Simulation summary

Within PBE+D3(BJ), YLaO₂I₂ (Imma, no. 74) is found to have an average volume per atom of 24.7 Å³/atom.